We ran CHGNet 0.3.0 (machine-learned potential) on tetragonal La₃In₄Ge (space group No. 140) ((110) in-plane biaxial strain of +1.5%) and found that its total energy per atom referenced to zero strain is 1.665 meV per atom and its average in-plane stress (σ_xx + σ_yy)/2 (tensile > 0) is 0.615 GPa.

When hexagonal YAuO₂ (space group No. 194) ((0001) in-plane biaxial strain of +3%) is calculated with MACE-MPA-0 (machine-learned potential), the total energy per atom referenced to zero strain is 18.03 meV per atom and the average in-plane stress (σ_xx + σ_yy)/2 (tensile > 0) is 5.493 GPa.